Calculated properties

| Crystal | Method | Remark | Conduction band step from CrGeTe₃ to Cs₂PtCl₆ [eV] |
|---|---|---|---|
| cubic Cs₂PtCl₆(111)/rhombohedral CrGeTe₃(0001) heterointerface | r2SCAN+rVV10 with HSE06 band edges | this method missed its lab check | 0.18 |